formula	symmetry	system	method	result
Hf5Ta2C7	P-1, #2	-	optB88-vdW	density of electronic states g(E) within roughly 0.4 eV on either side of the Fermi level 0.204 states/eV per atom
Ti4Al (100) surface	Imma, #74	8.8 Å thick	HSE06	WF 4.33 eV